Computed values

Formula & Space group & Method & Result \\
\hline
Ba5SrIn3 & P6_3/mcm & DFT (r2SCAN) & states at the Fermi level per eV per atom of its element (Ba 5d) 0.81; states at the Fermi level per eV per atom of its element (Sr 4d) 0.56; states at the Fermi level per eV per atom of its element (In 5s) 0.015; states at the Fermi level per eV per atom of its element (In 5p) 1.58 \\
Y2AgSn & Amm2 & DFT (r2SCAN) & bulk modulus 68 GPa \\
Na3GeSe3 & P2_1/c & r²SCAN+rVV10 shifted to the HSE06 gap & onset of direct absorption at 1 per μm 2.94 eV; theoretical onset above band gap 0.03 eV; onset of direct absorption at 10 per μm 3.16 eV; direct absorption at 589 nm 0.00 per μm; efficiency of an ideal solar cell 0.5 μm thick by direct absorption 5.2 % \\
Hf2MoNi & P4/mmm & DFT (r2SCAN) & theoretical band gap 0.00 eV \\